First-principles data

compound & symmetry & theory & Poisson's ratio from the Hill-averaged bulk and shear moduli & longitudinal sound velocity vl (polycrystalline) [km/s] & polycrystalline transverse sound velocity [km/s] & Debye temperature (elastic) [K] & lab value \\
\hline
B2 NiAl & Pm-3m & GGA-PBEsol & 0.295 & 6.832 & 3.682 & 538.6 & Poisson's ratio = 0.31 (CsCl type (B2)) \\